Computed values

am-Al2O3 with a surface OH concentration of 7.2 per nm², Al atom (bonded to 3 N, and to O of the surface) of intact adsorbed Al(NMe2)3, surface coverage 0.90 nm⁻² | PBEsol ΔSCF on r²SCAN+rVV10 geometries (remark: its lab check passed, but had no case like this; one small patch, and a learned potential made the glass; the surface is metastable, as it has a lower form; at best metastable, as a reacted form is lower; a bond of the surface opens) | Al 2p3/2 core-level shift with respect to the substrate line -0.28 eV